Computed values

Crystal	Symmetry	System	Functional	Remark	Result
Ta₅Al₃	Cmmm	-	DFT-PBEsol	-	density of states within about 0.4 eV of the Fermi level 0.609 states/eV per atom
NiPdCuSn	F-43m	-	DFT-r2SCAN	-	density of states within about 0.4 eV of the Fermi level 0.495 states/eV per atom; energy of mixing from Ni2CuSn and Pd2CuSn in the Fm-3m structure 44.02 meV/atom
Sr₅Cu₃	Fmmm	palladium on the copper site (8-fold site), 1 in 12	HSE12s	-	density of states within about 0.4 eV of the Fermi level 0.612 states/eV per atom
Ti₃AuC	Cmcm	-	r2SCAN+SOC	-	density of states within about 0.4 eV of the Fermi level 0.692 states/eV per atom
Th₅Pb₄	P6₃/mcm	-	DFT-HSE06	-	density of states within about 0.4 eV of the Fermi level 0.601 states/eV per atom
γ-Nb₅Si₃	-	lithium on the silicon site, 1 in 12	r2SCAN+rVV10	-	density of states within about 0.4 eV of the Fermi level 0.606 states/eV per atom
HfPd₁₄Ag	P4/mmm	neutral palladium-site vacancy (site 1 of 5), 32-atom cell	mBEEF	-	density of states within about 0.4 eV of the Fermi level 1.012 states/eV per atom
La₅Ga₂Sn	I4/mcm	neutral gallium antisite on the lanthanum site (6-fold site), 32-atom cell	DFT (LDA)	-	density of states within about 0.4 eV of the Fermi level 0.978 states/eV per atom
TiTaNbCo9	Amm2	neutral Co vacancy (next to 8 Co, 2 Nb and 2 Ti), 24-atom cell	DFT-PBEsol	-	density of states within about 0.4 eV of the Fermi level 1.251 states/eV per atom; spin polarisation near the Fermi level -9.16 %; net spin moment of the cell 2.461 μB; largest spin moment on one atom 0.351 μB
Zr₆IrSb₂	P-62m	-	DFT-r2SCAN	-	density of states within about 0.4 eV of the Fermi level 0.737 states/eV per atom
RuPt₁₂Pd₃	P4/mmm	gallium on the platinum site (site 3 of 5), 1 in 24	DFT-r2SCAN	-	density of states within about 0.4 eV of the Fermi level 1.313 states/eV per atom
W4Mo5	I4/mmm	V substituting for W, 12.5% V	DFT-r2SCAN	-	density of states within about 0.4 eV of the Fermi level 0.516 states/eV per atom
Cu₁₄ZnGe	Amm2	neutral copper-site vacancy (site 3 of 7), 48-atom cell	DFT (LDA)	-	density of states within about 0.4 eV of the Fermi level 0.298 states/eV per atom
La₅Si₃O	P6₃/mcm	boron on the oxygen site, 1 in 4	TASK	doubtful: the run may have ended in a false, metastable or unconverged electronic or spin state	density of states within about 0.4 eV of the Fermi level 0.413 states/eV per atom
SrLaGa₂	P-1	indium on the gallium site (8-fold site), 1 in 16	DFT-r2SCAN	-	density of states within about 0.4 eV of the Fermi level 0.709 states/eV per atom
Heusler Co₂MnGa	Fm-3m	copper on the manganese site, 1 in 8	MS-B86bl	-	density of states within about 0.4 eV of the Fermi level 0.631 states/eV per atom; spin polarisation near the Fermi level 34.61 %; net spin moment of the cell 32.02 μB; largest spin moment on one atom 2.832 μB
Ru₃Pt₄NiAl₄	Cm	-	DFT-PBEsol	-	density of states within about 0.4 eV of the Fermi level 0.757 states/eV per atom
Hf₃TaSe₈	P-3m1	-	HISS	-	density of states within about 0.4 eV of the Fermi level 0.196 states/eV per atom
B1 CdO	-	tellurium on the cadmium site, 6.25% Te	DFT-r2SCAN	-	density of states within about 0.4 eV of the Fermi level 0.067 states/eV per atom
ordered Hf₄.₅Ti₀.₅N₂	P-1	middle pair	DFT-HSE06	-	density of states within about 0.4 eV of the Fermi level 0.397 states/eV per atom
β1-Cu₃Al	Fm-3m	-	PBEsol+SOC	-	density of states within about 0.4 eV of the Fermi level 0.273 states/eV per atom
SrCa₃Mg	Pm-3m	-	DFT-PBEsol	-	density of states within about 0.4 eV of the Fermi level 1.115 states/eV per atom
La₂Pd₆Sn	P-3	neutral lanthanum self-interstitial, 27-atom cell	DFT-HSE06	doubtful: the average over energy may be far from the value at the Fermi level itself, and can even change the other way	density of states within about 0.4 eV of the Fermi level 0.409 states/eV per atom
Zr3Co	Cmcm	-	DFT-HSE06	-	density of states within about 0.4 eV of the Fermi level 0.872 states/eV per atom